We ran DFT (PBEsol) on a (10-10) slab of rhombohedral Ti2Ni3Cu3 in R32 (7.8 Å film) and found that its electron work function is 4.45 eV.
When hexagonal Ca6Pd2Ge in P-62m is calculated with hybrid DFT (HSE06), the calculated E_gap is 0.00 eV.